Crystal  Case  Theory  Remark  Orders of magnitude in uptake-rate ratio, Ru(0001) over hydroxylated SiC, at 150 °C  Orders of magnitude in uptake-rate ratio, Ru(0001) over hydroxylated SiC, at 250 °C  Orders of magnitude in uptake-rate ratio, Ru(0001) over hydroxylated SiC, at 350 °C
bare Ru(0001) versus 4H-SiC(0001), with one OH on each top Si atom  initial uptake of bis(ethylcyclopentadienyl)ruthenium after the inhibitor (dimethylamino)trimethylsilane (100 Pa; a layer with a one-molecule gap in each cell wherever it stays), gas-phase precursor at a pressure of 10 Pa  transition-state theory on r2SCAN+rVV10 (no better than guessing on published processes)  this method missed its lab check on sticking probabilities; first steps on ideal surfaces, not a film's selectivity; this approach missed its lab check on selectivity; uptake on Ru(0001) may be too high; uptake on hydroxylated SiC may be too high  31.0  26.3  23.0